| compound | space group | case | method | result |
|---|---|---|---|---|
| PbGeTe<sub>3</sub> | P-31m | - | optB86b-vdW | formation energy from the elements -0.13 eV atom⁻¹ |
| Hf<sub>2</sub>N<sub>2</sub>O | I4/mmm | - | SevenNet-l3i5 (machine-learned potential) | mean atomic volume 17.4 Å3/atom |
| HgMg<sub>2</sub>BN<sub>3</sub> | P6<sub>3</sub>/mmc | - | LDA | formation energy from the elements -0.80 eV atom⁻¹ |
| InSb (indium monoantimonide) | - | under uniaxial strain of +2.4% in the [001] direction | GGA-PBEsol | energy relative to the unstrained structure 2.285 meV atom⁻¹; axial stress under uniaxial loading (tensile positive) 0.932 GPa |